Computed values

Ba3Cu2Zn (space group #123) was studied in DFT-r2SCAN, where its unscreened plasma energy of the conduction electrons equals 3.97 eV, its lowest volume plasmon energy E_p equals 8.28 eV, its solar absorptance of an opaque sample equals 44 %, its fraction of daylight transmitted by a 10-nm-thick film equals 42 %, its hyperbolic bandwidth equals 0.00 eV and its avg. Im ε_inter for λ from 800 to 2500 nm equals 12.
Within DFT-HSE06, Ag2NpBr5 (space group P1) is found to have a calculated energy gap of 3.04 eV.
TiCoRhIr (space group #47) was studied in DFT-r2SCAN, where its imaginary part of the interband dielectric function at 3 eV equals 30 and its imaginary part of the interband dielectric function at 5 eV equals 8.0.
Within DFT-r2SCAN, Ti5NbC6 (space group #12) is found to have an average Ti Bader charge of 1.79 e, an average Nb Bader charge of 1.93 e and an average C Bader charge of -1.81 e.
Within DFT-r2SCAN, Y2RuIn3 (space group P63/mmc) is found to have an Y 4d orbital occupancy per atom of 2.0, an occupied Y 4d band centre relative to E_F of -1.86 eV, a Ru 4d orbital occupancy per atom of 7.5, an occupied Ru 4d band centre relative to E_F of -1.58 eV, an In 5s orbital occupancy per atom of 1.0 and an occupied In 5s band centre relative to E_F of -6.15 eV.
Within DFT-r2SCAN, Hf6FeBi2 (space group #189) is found to have a net spin moment of 0.00 μB per atom.
Within DFT-r2SCAN, Na2Cu2NpSe4 (space group #12) is found to have an abs(m_spin) on Np (SOC) of 2.93 Bohr magnetons.
cobalt dioxide (CoO2) (space group #62) was studied in r2SCAN+U, where its formation energy equals -0.84 eV per atom.
Within DFT-r2SCAN, VWSi4 (space group #12) is found to have a shortest Si–Si bond length of 2.55 Å, a V–Si nearest-neighbor distance of 2.55 Å and a W–Si nearest-neighbor distance of 2.60 Å.
Within DFT-r2SCAN, PMCA CZTS is found to have a Cu 3d orbital occupancy per atom of 9.7, an occupied Cu 3d band center relative to the valence band maximum of -1.90 eV, a Zn 3d orbital occupancy per atom of 10, an occupied Zn 3d band center relative to the valence band maximum of -7.42 eV, a Sn 5s orbital occupancy per atom of 1.2 and an occupied Sn 5s band center relative to the valence band maximum of -9.24 eV.
Within DFT-r2SCAN, Pt9CuSb2 (space group #123) is found to have a Pt 5d orbital occupancy per atom of 9.0, an occupied Pt 5d band centre relative to E_F of -3.47 eV, a Cu 3d orbital occupancy per atom of 9.8, an occupied Cu 3d band centre relative to E_F of -1.97 eV, a Sb 5s orbital occupancy per atom of 1.7 and an occupied Sb 5s band centre relative to E_F of -10.25 eV.
Within DFT-r2SCAN, AgCrIrO6 (space group #163) is found to have a ρλ product along the least favorable axis of 47.3 ×10⁻¹⁶ Ω m².
Sr2Au5Ga3 (space group #115) was studied in DFT-r2SCAN, where its Au 5d orbital occupancy per atom equals 9.7, its occupied Au 5d band centre relative to E_F equals -4.62 eV, its Ga 4s orbital occupancy per atom equals 1.2, its occupied Ga 4s band centre relative to E_F equals -6.64 eV, its Ga 4p orbital occupancy per atom equals 2.5 and its occupied Ga 4p band centre relative to E_F equals -3.19 eV.
Within DFT-r2SCAN, Sc4AsSe3 (space group #139) is found to have an average Bader volume of Sc of 11.4 Å³, an average Bader volume of As of 30.3 Å³ and an average Bader volume of Se of 29.2 Å³.
RbKCl2F8 (space group #82) was studied in DFT-r2SCAN, where its volume per atom equals 16.4 Å3/atom.
Ta4MoSe9S (space group #160) was studied in r2SCAN+rVV10, where its net spin moment equals 0.19 μB per atom.
SrAu4In6 (space group #121) was studied in DFT-r2SCAN, where its imaginary part of the interband dielectric function at 3 eV equals 8.3 and its imaginary part of the interband dielectric function at 5 eV equals 3.0.
Cs3Rh2H9 (space group #194) was studied in DFT-r2SCAN, where its energy above the convex hull equals 0.0 meV/atom, its atomization energy per atom equals 2.78 eV per atom and its crystal density equals 3.88 g/cm^3.
Within DFT-r2SCAN, LiInAs2O7 (space group #5) is found to have a lithium electric field gradient (V_zz) of 0.139 ×10²¹ V/m², an asymmetry parameter of the electric field gradient at Li of 0.88, a magnitude of C_Q(Li) of 0.135 MHz, a frequency of the uppermost Li NQR line of 0.075 MHz, an indium electric field gradient (V_zz) of 3.00 ×10²¹ V/m² and an asymmetry parameter of the electric field gradient at In of 0.31.
Cd2TeSe (space group P-4m2) was studied in r2SCAN+rVV10, where its cadmium electric field gradient (V_zz) equals -0.62 ×10²¹ V/m², its asymmetry parameter of the electric field gradient at Cd equals 0.11, its tellurium electric field gradient (V_zz) equals 6.44 ×10²¹ V/m², its asymmetry parameter of the electric field gradient at Te equals 0.00, its selenium electric field gradient (V_zz) equals -4.59 ×10²¹ V/m² and its asymmetry parameter of the electric field gradient at Se equals 0.00.
Y6GeTe5 (space group #12) was studied in r2SCAN+rVV10, where its CIELAB lightness L* equals 57, its a* value equals -5, its colour coordinate b* equals -3 and its CIELAB chroma C* equals 5.
Within r2SCAN+rVV10, Ba4HfP4 (space group #218) is found to have a B_0 of 45 GPa.
Within DFT-r2SCAN, La4Pt5Au2 (space group #10) is found to have an imaginary part of the interband dielectric function at 3 eV of 12 and an imaginary part of the interband dielectric function at 5 eV of 9.5.
SrMgAg5 (space group #119) was studied in DFT-r2SCAN, where its single-crystal elastic constant C11 equals 94.5 GPa, its single-crystal elastic constant C12 equals 63.4 GPa, its single-crystal elastic constant C13 equals 40.3 GPa, its single-crystal elastic constant C33 equals 116 GPa, its single-crystal elastic constant C44 equals 19.2 GPa and its single-crystal elastic constant C66 equals 25.3 GPa.
Zn4Ta2O9 (space group #165) was studied in DFT-r2SCAN, where its single-crystal elastic constant C11 equals 289 GPa, its single-crystal elastic constant C12 equals 156 GPa, its single-crystal elastic constant C13 equals 111 GPa, its single-crystal elastic constant C33 equals 274 GPa, its single-crystal elastic constant C44 equals 41.5 GPa and its single-crystal elastic constant C14 equals 14.1 GPa.
BaCaAu (space group #14) was studied in DFT-r2SCAN, where its magnitude of C_Q(Ca) equals 2.62 MHz and its frequency of the uppermost Ca NQR line equals 0.559 MHz.
RbAsIF3 (space group #2) was studied in DFT-HSE06, where its calculated energy gap equals 4.41 eV.
RbTl2U3Se8 (space group #8) was studied in r2SCAN+rVV10, where its average Bader volume of Rb equals 29.6 Å³, its average Bader volume of Tl equals 36.1 Å³, its average Bader volume of U equals 20.7 Å³ and its average Bader volume of Se equals 37.6 Å³.
Ni2PdTe4 (space group #227) was studied in DFT-r2SCAN, where its nickel electric field gradient (V_zz) equals -1.48 ×10²¹ V/m², its asymmetry parameter of the electric field gradient at Ni equals 0.00, its magnitude of C_Q(Ni) equals 5.80 MHz, its frequency of the uppermost Ni NQR line equals 2.90 MHz, its palladium electric field gradient (V_zz) equals 0.00 ×10²¹ V/m² and its tellurium electric field gradient (V_zz) equals 3.83 ×10²¹ V/m².
C18H36N8O8S2 (space group P-1) was studied in r2SCAN+rVV10, where its H–N nearest-neighbor distance equals 1.02 Å, its C–H nearest-neighbor distance equals 1.09 Å, its H–O nearest-neighbor distance equals 1.21 Å, its C–O nearest-neighbor distance equals 1.23 Å, its C–N nearest-neighbor distance equals 1.32 Å and its C–S nearest-neighbor distance equals 1.69 Å.
RaCuSi2O6 (space group #139) was studied in r2SCAN+U, where its energy above the convex hull equals 0.0 meV/atom, its crystal density equals 5.10 g/cm^3 and its ΔE_f with SOC equals -2.759 eV per atom.
Ba2AgZn6Al (space group #12) was studied in DFT-r2SCAN, where its formation energy equals -0.19 eV per atom.